We ran AM05 on tetragonal Ta<sub>2</sub>BaP<sub>2</sub> [I4/mmm] (on the lattice of BaV2P2) and found that its electronic DOS in a window of about ±0.2 eV centered on the Fermi energy is 0.363 states/eV per atom.